Relaxed structures from a DFT study of a Ge dangling bond (backed by two Ge and one Si) near the interface of SiO2 on relaxed Si0.25Ge0.75(001)

They can include metastable forms and reference structures, such as a clean host or a free molecule. Learned potentials proposed many of the starting structures, and made any amorphous part.

A reaction's end (ClGe70H4O72Si66, net moment 1 μB), relaxed in r2SCAN:
213
Lattice="11.2212 0 0 0 11.2212 0 0.0683 0.5976 30.4881" pbc="T T T"
O 10.426 5.515 0.008
O 11.108 0.369 0.334
Si 6.618 6.429 0.346
O 3.529 11.177 0.444
Ge 6.643 1.198 0.493
Ge 1.514 7.213 0.472
Si 4.765 4.843 0.612
Si 0.937 1.53 0.836
O 5.424 9.481 0.781
Si 10.073 10.396 0.789
Si 9.545 4.459 0.871
Si 2.738 0.416 1.834
Ge 5.654 3 1.886
Ge 2.869 5.742 1.879
Ge 0.103 8.687 1.93
Ge 8.312 0.192 2.012
Si 5.831 8.483 2.013
Ge 11.006 3.076 2.142
Ge 8.185 5.901 2.145
Ge 4.166 1.663 3.315
Ge 4.172 7.273 3.322
Ge 1.56 10.063 3.316
Ge 1.421 4.404 3.383
Ge 9.813 7.301 3.353
Ge 9.656 1.615 3.513
Ge 6.977 4.321 3.509
Ge 7.064 9.924 3.466
Ge 5.559 0.182 4.742
Ge 11.22 0.166 4.746
Si 2.812 3.019 4.783
Ge 5.515 5.792 4.79
Ge 11.198 5.827 4.76
Si 2.839 8.664 4.786
Si 8.386 3.028 4.931
Si 8.491 8.634 4.857
Ge 1.413 1.607 6.143
Ge 7.033 7.198 6.144
Ge 1.404 7.263 6.144
Ge 6.971 1.59 6.199
Si 4.146 4.4 6.188
Si 9.823 4.415 6.19
Si 4.201 10.012 6.164
Si 9.85 10.01 6.197
Ge 5.612 8.63 7.543
Ge 2.817 0.179 7.567
Ge 8.436 0.179 7.567
Ge 5.559 3.017 7.585
Ge 11.222 3.014 7.56
Ge 2.779 5.81 7.564
Ge 8.427 5.791 7.582
Ge 11.217 8.631 7.604
Ge 4.18 1.608 9.023
Ge 9.822 1.605 8.995
Ge 1.409 4.387 9.007
Ge 7.029 4.37 9.009
Ge 4.198 7.227 8.976
Ge 9.796 7.22 9.021
Ge 1.437 9.997 9.029
Ge 7.032 9.996 8.994
Si 2.818 3.024 10.407
Si 8.451 2.993 10.392
Ge 5.584 5.787 10.388
Ge 11.19 5.763 10.413
Si 2.843 8.607 10.408
Si 8.405 8.622 10.399
Ge 5.617 11.405 10.414
Ge 11.223 11.405 10.426
Si 9.789 9.983 11.749
Ge 1.445 1.635 11.808
Ge 7.068 1.62 11.801
Si 9.803 4.345 11.79
Si 4.194 4.39 11.777
Ge 1.436 7.173 11.768
Ge 7.006 7.21 11.777
Si 4.225 9.983 11.77
Ge 8.401 5.742 13.146
Ge 11.166 8.563 13.094
Ge 11.227 3.026 13.23
Ge 5.64 3.074 13.171
Ge 2.811 5.732 13.219
Ge 5.57 8.591 13.203
Ge 2.891 11.407 13.16
Ge 8.47 11.384 13.197
Ge 1.381 9.973 14.427
Ge 4.33 1.62 14.591
Ge 9.835 1.612 14.649
Ge 9.825 7.094 14.551
Ge 7.076 9.928 14.588
Ge 1.44 4.349 14.742
Ge 6.988 4.475 14.694
Ge 4.135 7.196 14.651
Si 8.501 8.527 15.93
Si 2.656 8.606 15.922
Si 8.422 3.033 15.996
Ge 0.077 11.356 15.971
Ge 5.752 11.374 16.006
Si 2.876 2.879 16.065
Ge 11.23 5.823 16.139
Ge 5.561 5.929 16.165
Ge 3.768 10.374 17.042
Si 2.038 0.864 17.148
Si 10.306 9.502 17.101
Si 7.225 1.547 17.343
Si 0.834 7.834 17.258
Si 4.273 4.293 17.403
Si 7.072 7.39 17.449
Ge 9.901 4.215 17.502
H 10.927 3.169 17.967
O 8.445 0.896 18.271
O 7.757 6.284 18.418
O 3.321 5.066 18.541
O 6.513 8.56 18.474
H 3.976 10.012 18.509
Si 5.562 2.658 18.551
O 9.874 9.902 18.643
O 1.87 0.801 18.809
O 1.031 7.706 18.906
O 4.375 1.608 18.995
Si 8.898 5.506 19.259
Si 9.027 11.074 19.367
Si 2.942 1.578 19.748
O 0.916 5.223 19.68
Si 2.4 4.615 19.799
O 9.967 6.607 19.81
O 2.287 3.032 19.891
O 6.259 3.167 19.921
Si 0.35 6.711 19.988
Si 6.681 9.169 19.97
O 7.717 10.404 20.053
O 10.027 0.583 20.433
O 8.175 4.822 20.549
O 5.235 9.684 20.517
Si 6.724 4.254 21.003
O 5.602 5.418 21.032
O 7.198 8.02 21.009
O 3.213 0.973 21.206
O 3.002 5.107 21.204
O 3.995 7.491 21.276
O 0.721 7.18 21.485
Si 4.253 5.961 21.722
Si 4.45 8.966 21.751
Si 10.596 11.42 21.913
O 10.095 9.9 22.128
O 3.15 9.793 22.21
O 0.98 11.425 22.206
O 6.813 3.479 22.403
Si 2.591 11.31 22.397
Si 6.986 7.98 22.62
O 5.572 8.747 22.932
O 9.897 1.185 22.974
O 6.97 6.451 23.134
Si 0.569 6.906 23.068
O 4.282 5.815 23.333
O 11.103 5.473 23.353
O 8.188 8.678 23.405
Si 9.717 9.133 23.491
O 10.798 7.98 23.733
O 3.159 0.582 23.831
O 1.995 6.999 23.811
Si 6.578 3.035 23.933
O 5.184 2.256 24.144
O 9.772 3.461 24.154
O 7.705 1.943 24.318
Si 9.316 1.938 24.272
Si 3.248 6.258 24.504
Si 10.173 4.946 24.565
Si 7.257 5.915 24.644
O 9.773 10.107 24.742
O 6.665 4.409 24.812
O 8.863 5.862 24.813
Si 4.103 1.333 24.92
O 2.776 4.935 25.291
O 3.977 7.284 25.511
O 9.848 1.275 25.654
O 3.134 2.35 25.715
O 6.602 6.995 25.669
O 11.017 4.914 25.935
Si 10.278 10.971 25.971
O 4.815 11.556 26.006
O 0.667 10.882 26.126
Si 3.193 3.815 26.37
Si 5.27 7.525 26.46
O 5.273 9.093 26.898
O 4.651 4.128 26.98
O 2.942 10.358 27.309
O 9.608 10.353 27.313
Si 4.552 10.517 27.252
Si 10.723 4.866 27.513
Si 1.49 10.99 27.522
O 2.206 3.831 27.629
O 9.172 5.223 27.801
O 5.181 6.591 27.779
O 1.524 1.31 27.967
O 10.992 3.382 28.129
Si 5.249 5.02 28.179
O 0.46 5.994 28.19
Si 1.263 2.817 28.438
O 6.75 4.429 28.364
Si 10.3 9.742 28.64
O 0.652 10.164 28.64
O 5.047 11.056 28.729
O 10.28 8.13 28.75
Si 8.081 5.098 28.98
Si 11.264 6.997 29.391
O 7.641 6.542 29.543
O 4.443 4.884 29.582
H 7.431 2.259 29.727
Cl 3.269 8.681 29.878
O 9.515 10.372 29.901
O 1.584 2.912 30.012
O 8.712 4.251 30.233
H 6.213 8.274 30.192
Si 5.074 11.355 30.357

A reaction's end (ClGe70H3O72Si66), relaxed in r2SCAN:
212
Lattice="11.2212 0 0 0 11.2212 0 0.0683 0.5976 30.4881" pbc="T T T"
O 10.455 5.569 0.072
O 11.173 0.322 0.347
Ge 6.712 1.229 0.483
Ge 1.568 7.233 0.524
O 5.631 9.427 0.47
O 3.656 11.124 0.481
Si 4.781 4.829 0.719
Si 6.667 6.385 0.726
Si 1.007 1.49 0.81
Si 10.103 10.389 0.81
Si 9.593 4.473 0.907
Si 5.932 8.401 1.708
Si 2.806 0.386 1.825
Ge 5.688 2.957 1.928
Ge 2.898 5.75 1.938
Ge 8.353 0.194 2.019
Ge 0.123 8.673 1.96
Ge 11.061 3.034 2.102
Ge 8.299 5.759 2.336
Ge 4.204 1.613 3.339
Ge 4.299 7.291 3.26
Ge 7.08 9.822 3.34
Ge 1.611 10.042 3.317
Ge 1.45 4.369 3.385
Ge 9.881 7.271 3.418
Ge 9.717 1.595 3.513
Ge 7.008 4.205 3.606
Ge 0.048 0.14 4.746
Si 2.926 8.628 4.749
Ge 5.61 11.307 4.697
Si 2.847 2.986 4.784
Ge 0.035 5.785 4.793
Ge 5.561 5.765 4.788
Si 8.505 8.614 4.835
Si 8.445 2.943 4.987
Ge 1.485 7.227 6.13
Ge 7.071 7.173 6.143
Ge 7.01 1.491 6.197
Ge 1.448 1.583 6.151
Si 4.183 4.373 6.182
Si 9.863 4.38 6.212
Si 4.244 9.976 6.162
Si 9.876 9.983 6.18
Ge 5.646 8.597 7.545
Ge 2.858 0.15 7.559
Ge 0.038 2.984 7.575
Ge 5.6 2.966 7.557
Ge 2.827 5.777 7.573
Ge 8.462 5.766 7.584
Ge 0.043 8.597 7.569
Ge 8.476 11.347 7.587
Ge 4.213 1.583 9.015
Ge 9.851 1.577 9.001
Ge 7.057 4.335 8.993
Ge 1.444 4.363 9.012
Ge 4.234 7.199 8.982
Ge 9.838 7.199 9.008
Ge 1.465 9.971 9.013
Ge 7.062 9.956 9.005
Si 2.851 2.998 10.404
Si 8.477 2.971 10.389
Ge 11.219 5.742 10.409
Ge 5.617 5.755 10.383
Si 2.868 8.585 10.4
Si 8.443 8.591 10.399
Ge 0.033 11.376 10.422
Ge 5.646 11.381 10.408
Si 9.814 9.963 11.747
Ge 1.47 1.614 11.803
Ge 7.09 1.602 11.795
Si 9.825 4.33 11.785
Si 4.218 4.37 11.774
Ge 1.457 7.157 11.763
Ge 7.037 7.184 11.773
Si 4.246 9.966 11.762
Ge 8.427 5.726 13.149
Ge 11.188 8.545 13.093
Ge 11.247 3.01 13.223
Ge 5.662 3.057 13.166
Ge 2.83 5.716 13.21
Ge 5.595 8.574 13.193
Ge 2.913 11.389 13.157
Ge 8.491 11.369 13.19
Ge 1.396 9.961 14.423
Ge 4.345 1.61 14.584
Ge 9.847 1.604 14.642
Ge 9.841 7.088 14.556
Ge 4.144 7.189 14.637
Ge 7.09 9.923 14.582
Ge 1.452 4.343 14.735
Ge 7.003 4.465 14.688
Si 8.513 8.527 15.931
Si 2.669 8.598 15.921
Si 8.433 3.026 15.991
Ge 0.088 11.349 15.96
Ge 5.761 11.369 16.001
Si 2.889 2.874 16.053
Ge 11.246 5.82 16.142
Ge 5.567 5.924 16.146
Ge 3.776 10.372 17.035
Si 2.047 0.861 17.133
Si 10.314 9.509 17.109
Si 7.219 1.555 17.34
Si 0.843 7.838 17.262
Si 4.27 4.303 17.391
Si 7.062 7.395 17.43
Ge 9.905 4.214 17.497
H 10.924 3.17 17.98
O 8.431 0.901 18.273
O 7.74 6.283 18.397
Si 5.558 2.675 18.55
O 3.302 5.089 18.509
O 6.492 8.56 18.457
H 3.977 10.016 18.504
O 9.887 9.927 18.649
O 1.871 0.806 18.794
O 1.037 7.719 18.913
O 4.374 1.619 18.992
Si 8.888 5.518 19.235
Si 9.013 11.083 19.37
Si 2.934 1.597 19.729
O 0.896 5.236 19.666
O 2.275 3.052 19.848
Si 2.385 4.635 19.769
O 9.951 6.632 19.772
O 6.248 3.187 19.924
Si 0.332 6.724 19.98
Si 6.655 9.171 19.953
O 7.706 10.392 20.041
O 9.985 0.616 20.446
O 8.166 4.853 20.534
O 5.211 9.701 20.496
Si 6.716 4.287 20.993
O 5.583 5.442 21.029
O 7.15 8.015 20.995
O 3.188 1.012 21.197
O 2.988 5.124 21.174
O 3.962 7.519 21.265
O 0.667 7.178 21.488
Si 4.227 5.987 21.706
Si 4.418 8.998 21.733
Si 10.56 11.466 21.926
O 10.056 9.948 22.144
O 3.126 9.836 22.199
O 0.947 11.462 22.192
O 6.842 3.529 22.399
Si 2.557 11.351 22.384
Si 6.938 7.993 22.606
O 5.536 8.781 22.916
O 9.88 1.237 22.998
O 6.903 6.476 23.149
Si 0.514 6.928 23.075
O 4.237 5.843 23.317
O 11.036 5.508 23.394
O 8.151 8.68 23.375
Si 9.667 9.16 23.489
O 10.764 8.024 23.736
O 3.102 0.645 23.819
O 1.946 7.016 23.8
Si 6.557 3.074 23.916
O 5.157 2.291 24.057
O 7.682 1.993 24.337
Si 9.295 1.968 24.311
O 9.778 3.486 24.257
Si 3.216 6.307 24.489
Si 10.119 4.997 24.622
Si 7.182 5.945 24.66
O 6.59 4.437 24.816
O 8.785 5.885 24.838
O 9.662 10.119 24.753
Si 4.084 1.396 24.872
O 2.786 5.001 25.323
O 3.931 7.381 25.455
O 9.81 1.27 25.682
O 3.168 2.421 25.715
O 6.532 7.02 25.694
O 4.819 11.61 25.925
O 10.939 5.046 26.006
Si 10.224 10.956 25.974
O 0.616 10.824 26.079
Si 3.187 3.874 26.4
Si 5.196 7.606 26.44
O 5.225 9.175 26.861
O 4.617 4.194 27.076
Si 4.535 10.616 27.194
O 9.584 10.343 27.331
O 2.922 10.506 27.289
Si 1.431 11.044 27.468
O 2.133 3.862 27.6
Si 10.684 5.026 27.59
O 1.307 1.382 27.832
O 5.034 6.712 27.779
O 9.181 5.536 27.941
O 10.91 3.531 28.205
Si 5.21 5.163 28.218
O 0.519 6.074 28.247
Si 1.166 2.87 28.404
O 6.76 4.72 28.36
O 0.654 10.204 28.62
O 5.058 11.199 28.636
Si 10.306 9.77 28.66
O 10.304 8.166 28.82
Si 8.035 5.399 29.073
Si 0.086 7.052 29.461
O 4.479 4.988 29.654
O 7.514 6.811 29.732
H 7.512 2.367 29.754
Cl 3.284 8.741 29.906
O 9.523 10.406 29.916
O 1.599 2.857 29.955
O 8.624 4.45 30.269
Si 5.168 11.393 30.27

A reaction's end (ClGe70H4O72Si66, net moment 1 μB), relaxed in HSE06:
213
Lattice="11.2212 0 0 0 11.2212 0 0.0683 0.5976 30.4881" pbc="T T T"
O 10.453 5.57 0.104
O 11.127 0.304 0.392
O 3.564 11.045 0.449
Ge 6.636 1.223 0.502
O 5.485 9.374 0.513
Si 4.761 4.863 0.698
Ge 1.466 7.398 0.707
Si 0.973 1.471 0.804
Si 6.664 6.375 0.753
Si 10.041 10.39 0.846
Si 9.6 4.471 0.933
Si 5.907 8.384 1.744
Si 2.749 0.342 1.813
Ge 5.611 2.965 1.927
Ge 2.873 5.814 1.915
Ge 8.295 0.214 2.03
Ge 11.063 3.03 2.116
Ge 11.181 8.684 2.097
Ge 8.275 5.73 2.362
Ge 4.144 1.592 3.328
Ge 4.287 7.277 3.292
Ge 1.552 10.036 3.348
Ge 1.443 4.391 3.376
Ge 7.049 9.826 3.357
Ge 9.693 1.599 3.518
Ge 9.778 7.25 3.516
Ge 6.961 4.179 3.611
Ge 5.567 11.307 4.697
Ge 0.012 0.148 4.772
Si 2.81 2.985 4.783
Ge 5.538 5.751 4.808
Ge 11.231 5.775 4.81
Si 2.896 8.624 4.758
Si 8.43 8.618 4.897
Si 8.414 2.937 4.994
Ge 1.457 7.224 6.14
Ge 6.978 1.484 6.2
Ge 1.41 1.596 6.164
Si 4.153 4.359 6.187
Si 9.83 4.376 6.221
Ge 7.014 7.167 6.185
Si 4.206 9.977 6.169
Si 9.841 9.985 6.199
Ge 2.825 0.156 7.562
Ge 5.575 2.962 7.562
Ge 11.224 2.988 7.591
Ge 2.8 5.769 7.577
Ge 8.436 5.766 7.595
Ge 5.595 8.6 7.567
Ge 11.237 8.597 7.579
Ge 8.444 11.347 7.599
Ge 4.188 1.581 9.021
Ge 9.822 1.576 9.011
Ge 7.033 4.332 8.999
Ge 1.417 4.363 9.021
Ge 4.196 7.195 8.996
Ge 9.815 7.198 9.017
Ge 1.44 9.972 9.019
Ge 7.033 9.953 9.014
Si 2.829 2.998 10.408
Si 8.454 2.973 10.396
Ge 11.199 5.745 10.417
Ge 5.595 5.755 10.386
Si 2.839 8.586 10.41
Si 8.419 8.59 10.404
Ge 5.623 11.381 10.414
Ge 11.232 11.378 10.427
Si 9.793 9.964 11.745
Ge 1.453 1.613 11.807
Ge 7.069 1.603 11.797
Si 9.806 4.33 11.787
Si 4.198 4.369 11.773
Ge 1.437 7.159 11.77
Ge 7.016 7.182 11.777
Si 4.226 9.963 11.765
Ge 8.411 5.727 13.149
Ge 11.168 8.55 13.092
Ge 11.233 3.014 13.222
Ge 5.644 3.059 13.163
Ge 2.817 5.719 13.209
Ge 5.576 8.576 13.195
Ge 2.9 11.389 13.159
Ge 8.475 11.37 13.185
Ge 1.383 9.961 14.422
Ge 4.335 1.609 14.584
Ge 9.834 1.604 14.635
Ge 9.828 7.094 14.55
Ge 4.129 7.191 14.641
Ge 7.08 9.925 14.578
Ge 1.442 4.347 14.731
Ge 6.988 4.462 14.683
Si 8.51 8.537 15.922
Si 2.652 8.601 15.92
Ge 0.082 11.356 15.949
Si 2.882 2.878 16.042
Si 8.424 3.025 15.982
Ge 5.758 11.372 16
Ge 11.234 5.826 16.128
Ge 5.564 5.925 16.14
Ge 3.765 10.378 17.026
Si 2.042 0.87 17.119
Si 10.311 9.522 17.103
Si 7.223 1.558 17.34
Si 0.826 7.84 17.256
Si 4.269 4.297 17.376
Si 7.067 7.398 17.412
Ge 9.907 4.211 17.475
H 10.925 3.166 17.957
O 8.43 0.927 18.292
O 7.764 6.296 18.37
O 6.497 8.567 18.429
Si 5.55 2.668 18.53
O 3.305 5.073 18.497
H 3.961 10.019 18.497
O 9.893 9.959 18.637
O 1.86 0.823 18.777
O 4.361 1.61 18.94
O 1.017 7.703 18.903
Si 8.89 5.507 19.212
Si 9.019 11.1 19.375
O 0.903 5.218 19.644
Si 2.939 1.591 19.708
Si 2.393 4.627 19.758
O 9.954 6.597 19.783
O 2.296 3.047 19.864
O 6.212 3.164 19.921
Si 6.664 9.175 19.922
Si 0.333 6.698 19.971
O 7.712 10.395 20.025
O 9.985 0.617 20.469
O 8.151 4.818 20.484
O 5.221 9.695 20.469
O 7.166 8.014 20.948
Si 6.71 4.265 20.969
O 5.585 5.424 21.013
O 3.224 0.993 21.163
O 2.99 5.14 21.154
O 3.987 7.517 21.262
O 0.683 7.143 21.478
Si 4.237 5.982 21.69
Si 4.447 8.996 21.718
Si 10.6 11.485 21.938
O 3.163 9.838 22.195
O 10.12 9.969 22.178
O 0.99 11.484 22.173
O 6.862 3.515 22.375
Si 2.597 11.354 22.365
Si 6.975 7.99 22.555
O 5.58 8.778 22.882
O 9.946 1.259 23.022
O 6.961 6.466 23.077
Si 0.545 6.903 23.064
O 4.248 5.821 23.296
O 8.189 8.678 23.311
O 11.093 5.477 23.403
Si 9.701 9.141 23.484
O 10.783 7.991 23.712
O 3.15 0.655 23.793
O 1.973 7.008 23.794
Si 6.601 3.084 23.899
O 5.233 2.256 24.059
O 7.769 2.066 24.335
Si 9.375 1.971 24.352
O 9.958 3.45 24.407
Si 3.252 6.312 24.476
Si 7.232 5.947 24.59
Si 10.199 5.001 24.66
O 6.594 4.463 24.772
O 8.823 5.831 24.788
O 9.664 10.041 24.788
Si 4.123 1.399 24.857
O 2.851 5.038 25.367
O 3.994 7.41 25.39
O 6.614 7.078 25.579
O 9.813 1.2 25.703
O 3.203 2.45 25.659
O 4.817 11.619 25.939
O 10.992 5.207 26.044
Si 10.231 10.894 25.992
O 0.624 10.764 26.084
Si 5.281 7.623 26.344
Si 3.241 3.871 26.401
O 5.283 9.187 26.79
O 4.679 4.133 27.083
Si 4.552 10.597 27.186
O 2.937 10.492 27.295
O 9.606 10.306 27.361
Si 1.443 11.034 27.457
O 2.197 3.837 27.608
Si 10.747 5.093 27.628
O 5.171 6.656 27.636
O 1.315 1.381 27.771
O 9.242 5.576 27.994
O 10.954 3.56 28.144
Si 5.3 5.137 28.175
O 6.84 4.688 28.345
Si 1.183 2.86 28.37
O 0.591 6.087 28.35
O 0.682 10.228 28.644
O 5.057 11.158 28.647
Si 10.339 9.761 28.692
O 10.358 8.165 28.853
Si 8.077 5.394 29.097
Cl 3.762 8.221 29.245
O 4.553 5.045 29.609
Si 0.133 7.079 29.551
H 7.415 2.352 29.753
O 7.504 6.783 29.759
O 1.56 2.805 29.933
O 9.53 10.383 29.936
H 3.102 9.052 30.004
O 8.642 4.435 30.293
Si 5.112 11.356 30.285

A reaction's end (ClGe70H4O72Si66, net moment 1 μB), relaxed in HSE06:
213
Lattice="11.2212 0 0 0 11.2212 0 0.0683 0.5976 30.4881" pbc="T T T"
O 10.511 5.578 0.139
O 6.013 9.521 0.09
O 11.206 0.288 0.381
Ge 6.779 1.303 0.458
Ge 1.625 7.253 0.549
O 3.841 11.042 0.517
Si 1.058 1.451 0.788
Si 4.796 4.856 0.76
Si 6.634 6.441 0.776
Si 10.118 10.373 0.829
Si 9.607 4.489 0.936
Si 5.891 8.601 1.45
Si 2.898 0.345 1.779
H 4.451 8.691 1.849
Ge 5.718 2.972 1.937
Ge 8.348 0.178 2.022
Ge 2.904 5.73 1.974
Ge 0.15 8.665 1.98
Ge 11.081 2.993 2.095
Ge 8.297 5.79 2.35
Ge 4.227 1.606 3.329
Ge 7.024 9.787 3.287
Ge 1.671 10.024 3.306
Ge 1.442 4.335 3.397
Ge 9.902 7.267 3.432
Ge 9.742 1.55 3.511
Ge 4.235 7.054 3.548
Ge 7.058 4.184 3.616
Ge 0.077 0.101 4.739
Ge 5.614 11.284 4.685
Si 2.854 2.957 4.786
Ge 0.036 5.762 4.805
Si 2.914 8.601 4.813
Si 8.48 8.604 4.801
Ge 5.625 5.625 4.938
Si 8.48 2.902 4.99
Ge 7.017 1.462 6.193
Ge 1.455 1.553 6.154
Si 9.872 4.354 6.222
Ge 1.465 7.198 6.168
Ge 7.096 7.159 6.17
Si 4.257 9.963 6.178
Si 9.866 9.955 6.161
Si 4.173 4.28 6.255
Ge 5.608 2.895 7.601
Ge 0.05 2.96 7.58
Ge 2.83 5.748 7.593
Ge 8.477 5.743 7.601
Ge 5.654 8.579 7.557
Ge 11.233 8.572 7.582
Ge 2.862 11.349 7.572
Ge 8.486 11.324 7.582
Ge 9.854 1.557 9.001
Ge 1.447 4.335 9.028
Ge 7.059 4.311 8.999
Ge 4.238 7.181 8.989
Ge 9.835 7.172 9.036
Ge 1.455 9.947 9.012
Ge 7.074 9.936 9.011
Ge 4.212 1.535 9.054
Si 2.855 2.974 10.42
Si 8.482 2.952 10.39
Ge 5.62 5.735 10.388
Ge 11.224 5.718 10.422
Si 2.863 8.565 10.401
Si 8.44 8.569 10.413
Ge 5.654 11.343 10.429
Ge 0.034 11.358 10.425
Si 9.814 9.947 11.748
Ge 1.467 1.594 11.813
Ge 7.092 1.585 11.795
Si 9.824 4.311 11.789
Si 4.22 4.354 11.777
Ge 1.46 7.139 11.767
Ge 7.031 7.167 11.784
Si 4.242 9.937 11.77
Ge 11.187 8.529 13.092
Ge 5.665 3.042 13.162
Ge 11.244 2.996 13.227
Ge 2.833 5.702 13.211
Ge 8.428 5.71 13.151
Ge 5.586 8.555 13.204
Ge 2.914 11.369 13.16
Ge 8.492 11.354 13.186
Ge 1.393 9.944 14.423
Ge 4.344 1.599 14.578
Ge 9.839 1.592 14.64
Ge 9.837 7.082 14.557
Ge 4.134 7.178 14.647
Ge 7.087 9.917 14.578
Ge 1.448 4.338 14.731
Ge 7 4.451 14.685
Si 8.51 8.527 15.926
Si 2.658 8.588 15.928
Ge 0.086 11.34 15.944
Si 2.888 2.869 16.035
Si 8.43 3.015 15.988
Ge 5.758 11.365 15.996
Ge 11.242 5.815 16.137
Ge 5.569 5.912 16.139
Ge 3.768 10.372 17.024
Si 2.043 0.862 17.105
Si 10.31 9.512 17.106
Si 7.208 1.558 17.339
Si 0.828 7.834 17.266
Si 4.263 4.296 17.375
Si 7.059 7.39 17.415
Ge 9.911 4.201 17.484
H 10.925 3.154 17.972
O 8.405 0.908 18.285
O 7.761 6.284 18.362
O 6.476 8.542 18.444
Si 5.539 2.674 18.538
O 3.294 5.084 18.485
H 3.963 10.024 18.497
O 9.881 9.951 18.637
O 1.851 0.823 18.761
O 4.355 1.611 18.949
O 1.014 7.711 18.915
Si 8.886 5.506 19.212
Si 8.993 11.085 19.369
O 0.895 5.228 19.648
Si 2.922 1.598 19.695
Si 2.385 4.636 19.749
O 2.281 3.056 19.835
O 9.944 6.605 19.776
O 6.193 3.185 19.927
Si 6.633 9.16 19.934
Si 0.321 6.706 19.979
O 7.691 10.372 20.021
O 9.944 0.619 20.461
O 8.14 4.832 20.487
O 5.191 9.7 20.468
Si 6.698 4.284 20.975
O 5.574 5.444 21.04
O 7.118 8.011 20.982
O 2.988 5.136 21.146
O 3.18 1.003 21.154
O 3.955 7.53 21.261
O 0.653 7.144 21.491
Si 4.215 5.998 21.698
Si 4.404 9.013 21.717
Si 10.545 11.482 21.932
O 3.117 9.855 22.187
O 10.067 9.963 22.165
O 0.935 11.489 22.156
Si 2.54 11.369 22.35
O 6.872 3.538 22.379
Si 6.915 8.01 22.591
O 5.524 8.811 22.896
O 9.88 1.245 23.019
Si 0.489 6.909 23.078
O 6.876 6.502 23.15
O 4.2 5.859 23.306
O 8.133 8.698 23.337
O 11.014 5.492 23.407
Si 9.65 9.155 23.484
O 10.729 8.004 23.717
O 3.066 0.699 23.774
O 1.911 7.013 23.817
Si 6.555 3.087 23.887
O 5.165 2.285 23.981
O 7.687 2.033 24.34
Si 9.297 1.963 24.34
O 9.835 3.46 24.345
Si 3.2 6.328 24.491
Si 10.108 4.997 24.648
Si 7.151 5.949 24.651
Si 4.084 1.421 24.809
O 6.538 4.449 24.786
O 8.749 5.848 24.824
O 9.625 10.074 24.773
O 2.808 5.029 25.346
O 3.924 7.414 25.436
O 9.763 1.221 25.702
O 3.223 2.456 25.69
O 6.515 7.026 25.69
O 4.809 11.597 25.822
O 10.916 5.132 26.031
Si 10.196 10.915 25.984
O 0.589 10.794 26.056
Si 3.207 3.891 26.407
Si 5.184 7.632 26.429
O 5.218 9.203 26.843
O 4.611 4.215 27.128
Si 4.528 10.656 27.122
O 2.918 10.534 27.238
O 9.585 10.295 27.348
Si 1.42 11.044 27.427
O 2.122 3.846 27.575
Si 10.676 5.06 27.614
O 1.264 1.384 27.769
O 5.016 6.744 27.768
O 9.188 5.593 27.987
O 10.895 3.545 28.179
Si 5.209 5.209 28.244
O 0.54 6.058 28.296
Si 1.141 2.862 28.366
O 6.763 4.779 28.382
O 5.044 11.342 28.514
O 0.673 10.21 28.599
Si 10.334 9.756 28.674
O 10.357 8.16 28.868
Si 8.03 5.46 29.106
Si 0.131 7.044 29.508
O 4.494 5.051 29.687
H 7.65 2.457 29.782
O 7.486 6.85 29.782
O 1.586 2.815 29.912
Cl 3.309 8.759 29.888
O 9.56 10.399 29.927
Si 5.296 11.471 30.134
O 8.636 4.505 30.285
